BiSbTe3 (space group P2/m), Fe on Bi's site, an ordered alloy / HSE06 (remark: this charge state isn't settled) / d_NN(Fe–Te) at q = -1: 2.84 angstrom / off-centre displacement of the Fe atom at charge -1: 0.14 angstrom